DFT results

With r2SCAN, we obtain for the cesium sodium plutonium fluoride CsNaPuF$_{6}$ (#163) a m$_{e}$* (DOS) of 23 m₀, an effective DOS N$_{c}$ (T = 300 K) of 2.8e+21 per cm³, an energy distance to the next-lowest conduction band with the same spin orientation of 0.00 eV, a spin splitting between the conduction band edges of 0.94 eV, a hole density-of-states effective mass of 26 m₀ and an effective DOS N$_{v}$ (T = 300 K) of 3.4e+21 per cm³.
Calculations on V$_{2}$MnFeIr$_{2}$Al$_{2}$ (#115) with r2SCAN yield a ΔH$_{f}$ of -0.58 eV atom⁻¹.